DFT results

Crystal  Case  Functional  Remark  Change from the bulk in the spacing between cation layers 1 and 2 (counted from the face with the higher vacuum level) [%]  Change from the bulk in the spacing between cation layers 2 and 3 (counted from the face with the higher vacuum level) [%]  Change from the bulk in the spacing between cation layers 3 and 4 (counted from the face with the higher vacuum level) [%]  Change from the bulk in the spacing between cation layers 4 and 5 (counted from the face with the higher vacuum level) [%]  Change from the bulk in the spacing between cation layers 5 and 6 (counted from the face with the higher vacuum level) [%]  Change from the bulk in the spacing between cation layers 6 and 7 (counted from the face with the higher vacuum level) [%]
vacuum-separated Hf0.5Zr0.5O2 (100) slab containing 8 cation planes and constructed from the tetragonal structure (space group P42/nmc)  1 peroxo-type O adatom(s) per 37 Å² surface cell on each side, layer-by-layer Hf/Zr ordering, indices of the 3.6 × 3.6 × 5.2 Å bulk cell  r²SCAN+rVV10  not checked against measurements; it may have no barrier to the lower form; only metastable  -18.4  10.7  -3.9  3.5  -4.1  11.3